DD-PBE0 on HSE06 geometries predicts that vanadium (V, which isn't a vacancy) on Si's site next to a vacancy of C in 4H-SiC (P63mc) (4H polytype, charge -2, spin 1/2, on the hexagonal site of C and the quasi-cubic site of Si, about Cs symmetry, nucleus: Si with 4 C at 1.84 to 1.92 Å, 3.26 Å from the atom with the most spin, mean of 2 alike) has a net spin on the atom (in its Voronoi cell) of 0.008 electrons.

DD-PBE0 on HSE06 geometries predicts that Y on Hf's site next to interstitial Cu in monoclinic HfO2 (P21/c) (charge -1, spin 1/2, about C1 symmetry, nucleus: Hf with 7 O at 2.02 to 2.32 Å and 1 Cu at 2.57 Å, 2.57 Å from the atom with the most spin) (remark: this charge is never the stable one) has a net spin on the atom (in its Voronoi cell) of 0.145 electrons.

r²SCAN on HSE06 geometries gives Sr on Hf's site next to Sr on Hf's site in HfZrO4 (Pc) (polar orthorhombic phase, Hf and Zr in alternate (001) planes, charge -1, spin 1/2, about C1 symmetry, nucleus: Sr with 8 O at 2.22 to 2.70 Å, part of the defect, 2.28 Å from the atom with the most spin) (remark: this charge is never the stable one) a net spin on the atom (in its Voronoi cell) of 0.025 electrons.

DD-PBE0 on HSE06 geometries predicts that an Au substitutional next to a Te substitutional in Si (charge 0, spin 1/2, about Cs symmetry, nucleus: Te with 3 Si at 2.56 to 2.57 Å and 1 Au at 2.75 Å, part of the defect, 2.75 Å from the atom with the most spin) has a net spin on the atom (in its Voronoi cell) of 0.009 electrons.

HSE06 gives F substituting for O next to an O-site vacancy in zircon-type HfSiO₄ (charge -2, spin 1/2, about Cs symmetry, nucleus: Hf with 7 O at 2.20 to 2.72 Å and 1 Si at 2.51 Å, with the most spin) a net spin on the atom (in its Voronoi cell) of 0.446 electrons, a net s spin on the atom (in its PAW sphere) of 0.002 electrons, a net p spin on the atom (in its PAW sphere) of 0.006 electrons and a net d spin on the atom (in its PAW sphere) of 0.353 electrons.

r²SCAN on HSE06 geometries gives Si substituting for Zr next to Ti substituting for Zr in monoclinic ZrO₂ (P2₁/c, no. 14) (charge -1, spin 1/2, about C1 symmetry, nucleus: Zr with 7 O at 2.07 to 2.25 Å, 3.37 Å from the atom with the most spin) a net spin on the atom (in its Voronoi cell) of 0.004 electrons.